First-principles data

hybrid DFT (HSE06) predicts that a gallium–potassium defect pair (Ga(Si)–K(i)) in alpha-quartz silica (P3_221) (lowest-energy configuration for each charge state) (remark: depends on the cell's size; not checked against measurements) has a relaxation volume (charge +1, Fermi level at the valence band top) of 40.7 Å³ and a relaxation volume (charge +1, Fermi level at the conduction band bottom) of 57.5 Å³. DFT (r2SCAN) predicts that a chlorine–germanium defect pair (ClO–GeAl) in α-alumina (R-3c) (lowest-energy configuration for each charge state) (remark: not checked against measurements) has a relaxation volume (charge -1, Fermi level at the valence band top) of 25.4 Å³ and a relaxation volume (charge -1, Fermi level at the conduction band bottom) of 17.5 Å³.